DFT results

| compound | case | method | remark | lowest segregation energy E_seg,min with respect to the most stable solute site in bulk Cu (negative if bound) [eV] |
|---|---|---|---|---|
| Co at the Σ9 (111)/(-1-15)[1-10] asymmetric tilt grain boundary in fcc Cu | 1.0 solute atoms per nm² | r2SCAN | this method missed its lab check; a lower structure may exist; the solute's site lies off the boundary plane | -0.01 |